DFT results

zincblende gallium arsenide, Ga-on-As antisite complexed with an As vacancy (GaAs–VAs), charge 0, spin 1/2, about C1 symmetry, nucleus: As with 4 Ga at 2.40 to 2.51 Å, 3.8 Å from the atom with the most spin / r2SCAN on HSE06 geometries (remark: the isotropic part lacks core polarization; in a test radical the isotropic part was over 25% off the all-electron value) / ⁷⁵As isotropic hfcc 85.1 MHz / axial hyperfine interaction parameter b for ⁷⁵As (where A∥ = a + 2b) 19.7 MHz